Computed values

When vacancy-compensated Eu-doped Pca2₁ Hf0.5Zr0.5O2, Eu on 6.25% of cation sites and vacancies on 1.56% of O sites (fully relaxed Hf15Zr15Eu2O63 supercell, one special quasi-random structure) is calculated with r2SCAN meta-GGA (remark: not checked against measurements), the mean optical permittivity is 4.82.
When the tetragonal polymorph of Hf0.5Zr0.5O2 (P42/nmc) with 9.38% of its cation sites taken by Ga and 9.38% by V (fully relaxed Hf13Zr13Ga3V3O64 supercell, one special quasi-random structure) is calculated with r2SCAN meta-GGA (remark: not checked against measurements; the tetragonal cell is distorted, and is tetragonal only on average), the mean optical permittivity is 4.98.
We ran r2SCAN+rVV10 on charge-compensated La-doped tetragonal HfO2 (P42/nmc) with La on 12.5% of cation sites and vacancies on 3.12% of O sites (lattice-matched to the polar phase's (111) plane under 0% biaxial strain, own minimum-energy orientation, cation disorder from a single Hf28La4O62 SQS) (remark: not checked against measurements; the tetragonal cell is distorted, and is tetragonal only on average; nearer to cubic than to tetragonal) and found that its mean optical permittivity is 4.68.
When t-phase (P42/nmc) HfO2 with Si dopants on 6.25% of cation sites and non-charge-compensating vacancies on 3.12% of O sites (fully relaxed Hf30Si2O62 supercell, one special quasi-random structure) is calculated with DFT-LDA (remark: not checked against measurements; the tetragonal cell is distorted, and is tetragonal only on average; the cell is held, and may deform if free), the mean optical permittivity is 5.56.
When Lu- and Nb-codoped o-ZrO2 (Pca2₁), Lu at 3.12% and Nb at 3.12% of the cation sublattice (fully relaxed Zr30LuNbO64 supercell, one special quasi-random structure) is calculated with r2SCAN+rVV10 (remark: not checked against measurements), the mean optical permittivity is 5.08.
When tetragonal (P42/nmc) ZrO2 with Nd on 6.25% of the cation sites and compensating vacancies on 1.56% of the O sites (clamped to the polar phase's (001) plane at +2% biaxial strain, in its own lowest orientation, one quasi-random Zr30Nd2O63 cell) is calculated with r2SCAN meta-GGA (remark: not checked against measurements; the tetragonal cell is distorted, and is tetragonal only on average), the mean optical permittivity is 4.84.
We ran HSE06 hybrid DFT on vacancy-compensated Er-doped Pca2₁ HfO2, Er on 6.25% of cation sites and vacancies on 1.56% of O sites (fully relaxed Hf30Er2O63 supercell, one special quasi-random structure) (remark: not checked against measurements) and found that its mean optical permittivity is 4.36.
We ran HSE06 hybrid DFT on In- and Nb-codoped o-ZrO2 (Pca2₁), In at 12.5% and Nb at 12.5% of the cation sublattice (fully relaxed Zr24In4Nb4O64 supercell, one special quasi-random structure) (remark: not checked against measurements) and found that its mean optical permittivity is 4.76.
When monoclinic (P21/c) ZrO2 with Fe on 18.8% of the cation sites and compensating vacancies on 4.69% of the O sites (stress-free, one quasi-random Zr26Fe6O61 cell) is calculated with HSE06 hybrid DFT (remark: not checked against measurements; an electronic state is unsure), the mean optical permittivity is 4.55.
We ran r2SCAN+rVV10 on tetragonal (P42/nmc) ZrO2 with Y on 12.5% of the cation sites and Ta on 12.5% of the cation sites (stress-free, one quasi-random Zr24Y4Ta4O64 cell) (remark: not checked against measurements) and found that its mean optical permittivity is 5.01.
We ran DFT-LDA on charge-compensated Sc-doped tetragonal Hf0.5Zr0.5O2 (P42/nmc) with Sc on 6.25% of cation sites and vacancies on 1.56% of O sites (lattice-matched to the polar phase's (111) plane under -2% biaxial strain, own minimum-energy orientation, cation disorder from a single Hf15Zr15Sc2O63 SQS) (remark: not checked against measurements) and found that its mean optical permittivity is 5.36.
When ZrO2 in the monoclinic P21/c phase with cation-site fractions of 6.25% La and 6.25% Gd and a compensating O-site vacancy fraction of 3.12% (fully relaxed Zr28La2Gd2O62 supercell, one special quasi-random structure) is calculated with HSE06 hybrid DFT (remark: not checked against measurements), the mean optical permittivity is 4.41.
We ran DFT (PBEsol) on tetragonal (P42/nmc) HfO2 co-doped with Al on 6.25% and Ce on 3.12% of the cation sites, with compensating vacancies on 1.56% of the O sites (fully relaxed Hf29Al2CeO63 supercell, one special quasi-random structure) (remark: not checked against measurements; the tetragonal cell is distorted, and is tetragonal only on average) and found that its mean optical permittivity is 5.10.
We ran r2SCAN meta-GGA on the tetragonal polymorph of HfO2 (P42/nmc) with 6.25% of its cation sites taken by Al and 6.25% by Nb (fully relaxed Hf28Al2Nb2O64 supercell, one special quasi-random structure) (remark: not checked against measurements; the tetragonal cell is distorted, and is tetragonal only on average; the cell is held, and may deform if free) and found that its mean optical permittivity is 4.65.
When tetragonal P42/nmc ZrO2 with Ti substituting 9.38% of the cations (fully relaxed Zr29Ti3O64 supercell, one special quasi-random structure) is calculated with DFT (PBEsol) (remark: not checked against measurements; the cell is held, and may deform if free), the mean optical permittivity is 5.67.
When Er-substituted m-phase Hf0.5Zr0.5O2 (P21/c) with an Er cation fraction of 6.25% and a compensating O-vacancy fraction of 1.56% (fully relaxed Hf15Zr15Er2O63 supercell, one special quasi-random structure) is calculated with r2SCAN+rVV10 (remark: not checked against measurements), the mean optical permittivity is 4.65.
When charge-compensated Ca-doped tetragonal Hf0.25Zr0.75O2 (P42/nmc) with Ca on 3.12% of cation sites and vacancies on 1.56% of O sites (fully relaxed Zr24Hf7CaO63 supercell, one special quasi-random structure) is calculated with DFT (PBEsol) (remark: not checked against measurements), the mean optical permittivity is 5.42.
We ran r2SCAN+rVV10 on the tetragonal polymorph of ZrO2 (P42/nmc) with 6.25% of its cation sites taken by Y and 6.25% by Ta (lattice-matched to the polar phase's (001) plane under 0% biaxial strain, own minimum-energy orientation, cation disorder from a single Zr28Y2Ta2O64 SQS) (remark: not checked against measurements) and found that its mean optical permittivity is 5.04.
We ran r2SCAN meta-GGA on monoclinic (P21/c) Hf0.5Zr0.5O2 with Sn on 18.8% of the cation sites (stress-free, one quasi-random Hf13Zr13Sn6O64 cell) (remark: not checked against measurements) and found that its mean optical permittivity is 4.63.
We ran r2SCAN meta-GGA on tetragonal (P42/nmc) Hf0.5Zr0.5O2 co-doped with La on 6.25% and Ti on 3.12% of the cation sites, with compensating vacancies on 1.56% of the O sites (fully relaxed Zr15Hf14La2TiO63 supercell, one special quasi-random structure) (remark: not checked against measurements; the tetragonal cell is distorted, and is tetragonal only on average) and found that its mean optical permittivity is 4.87.
When monoclinic (P21/c) ZrO2 with Y on 6.25% of the cation sites and Ta on 6.25% of the cation sites (stress-free, one quasi-random Zr28Y2Ta2O64 cell) is calculated with DFT-LDA (remark: not checked against measurements), the mean optical permittivity is 5.29.
When charge-compensated Sm-doped tetragonal ZrO2 (P42/nmc) with Sm on 12.5% of cation sites and vacancies on 3.12% of O sites (fully relaxed Zr28Sm4O62 supercell, one special quasi-random structure) is calculated with r2SCAN meta-GGA (remark: not checked against measurements; the tetragonal cell is distorted, and is tetragonal only on average; the cell is held, and may deform if free), the mean optical permittivity is 4.95.
We ran DFT (PBEsol) on vacancy-compensated B-doped Pca2₁ HfO2, B on 12.5% of cation sites and vacancies on 3.12% of O sites (fully relaxed Hf28B4O62 supercell, one special quasi-random structure) (remark: not checked against measurements) and found that its mean optical permittivity is 4.75.
We ran r2SCAN+rVV10 on tetragonal (P42/nmc) Hf0.5Zr0.5O2 with Mg on 3.12% of the cation sites and compensating vacancies on 1.56% of the O sites (stress-free, one quasi-random Zr16Hf15MgO63 cell) (remark: not checked against measurements; the cell is held, and may deform if free) and found that its mean optical permittivity is 4.87.